First-principles data

optB88-vdW//rev-vdW-DF2 predicts that the reaction AlH(Me-amd)* → Al(Me-amd)* + H* on Ru(0001) (Me-amd: N,N'-dimethylacetamidinate) (remark: the same calculation in rev-vdW-DF2 missed its lab check) has a barrier height from the adsorbed reactant to the transition state of 0.12 eV.
RPBE//rev-vdW-DF2 predicts that CCN(a) → C2(a) + N(a) on CoAl(110)-Al/Co has a barrier height from the adsorbed reactant to the transition state of 1.89 eV.
RPBE//rev-vdW-DF2 predicts that the reaction Mo(CH2CHCH2)Cp(CO)2* → Mo(CH2CHCH2)(CO)2* + (Cp)* on Mo(110) precovered with 11.4 H per nm² (simulation cell of 1.75 nm² in the surface plane) (remark: an adsorbed state may be short-lived; a lower path may have been missed; only an estimate, as no saddle converged; DFT didn't follow the whole path) has a barrier height from the adsorbed reactant to the transition state of 3.62 eV.
rev-vdW-DF2 gives CH2CHCH(ads) → CHCHCH(ads) + H(ads) on the Cu(111) surface (remark: this method missed its lab check) a barrier height from the adsorbed reactant to the transition state of 1.05 eV.
rev-vdW-DF2 gives the reaction Rh(CH3C(O)CHC(CH2)O)(C2H4)2* → Rh(C2H4)2* + CH3C(O)CHC(CH2)O* on Rh(211) (remark: this method missed its lab check) a barrier height from the adsorbed reactant to the transition state of 0.85 eV.
optB88-vdW//rev-vdW-DF2 gives the reaction CHNH2* → CHNH* + H* on Mo/N-terminated β-Mo2N(001) (remark: the same calculation in rev-vdW-DF2 missed its lab check) a barrier height from the adsorbed reactant to the transition state of 0.76 eV.
r2SCAN+rVV10//rev-vdW-DF2 predicts that the reaction Ti(CH3CH(CH3)O)4* → Ti(CH3CH(CH3)O)3(CH3C(CH3)O)* + H* on Si-terminated C49-TiSi2(021) (axes a < c < b) (remark: the same calculation in rev-vdW-DF2 missed its lab check) has a barrier height from the adsorbed reactant to the transition state of 1.24 eV and a transition-state energy referenced to the vapour-phase reactant of -0.89 eV.
rev-vdW-DF2 gives the reaction Ir(EtCp)(cod)* → Ir(cyclo[CCH2CH2CHCHCH2CH2CH])(EtCp)* + H* on Ir(111) (cod: 1,5-cyclooctadiene) (remark: this method missed its lab check) a barrier height from the adsorbed reactant to the transition state of 0.51 eV and a transition-state energy referenced to the vapour-phase reactant of -0.83 eV.
r2SCAN+rVV10//rev-vdW-DF2 gives the reaction WHCp2* → WH(Cp)* + (Cp)* on W(110) (remark: the same calculation in rev-vdW-DF2 missed its lab check) a barrier height from the adsorbed reactant to the transition state of 0.22 eV.
optB88-vdW//rev-vdW-DF2 gives the reaction SiCl3I* → SiCl3* + I* on Si-terminated tetragonal WSi2(112) (remark: the same calculation in rev-vdW-DF2 missed its lab check) a barrier height from the adsorbed reactant to the transition state of 0.32 eV and a transition-state energy referenced to the vapour-phase reactant of -0.31 eV.
RPBE//rev-vdW-DF2 predicts that the reaction Mo((CH3)3CN)2* → Mo(CH3C(CH2)(CH3)N)((CH3)3CN)* + H* on Si-terminated hexagonal MoSi2(10-11) has a barrier height from the adsorbed reactant to the transition state of 1.47 eV.